First-principles data

Q: What does PBE+U give for Li2CoC2O6 [Fdd2]?
A: The volume is 11.4 Å³/atom.

Task: estimate the r²SCAN+rVV10 result for MoSeTe [P-6m2].
Answer: volume 23.1 Å³/atom

Q: What does LDA give for InAlO3 [Pm-3m] (at 4 GPa)?
A: The volume is 9.5 Å³/atom.

Task: estimate the MACE-MPA-0+D3(BJ) (machine-learned potential) result for ordered Hf0.6Zr0.4S0.6Se1.4 [P3m1] (-0.75% biaxial strain in the (0001) plane).
Answer: volume 23.2 Å³/atom